AsCu3Se4 (#215), under 1.5 GPa by HSEsol (remark: without LO-TO splitting) -> highest phonon wavenumber at q = 0 (without LO–TO splitting) 260 cm-1
Ge2TaZn (#123) by rev-vdW-DF2 -> volume 16.7 Å^3/atom
P4Ru6Y (#187) by AM05 -> density of states within about 0.4 eV of the Fermi energy 0.468 states/eV per atom
YHfZn2 (P4/mmm) by r2SCAN+SOC -> density of states within about 0.2 eV of the Fermi energy 0.636 states/eV per atom, mean Fermi velocity ⟨v_F⟩ 2.772 10⁵ m/s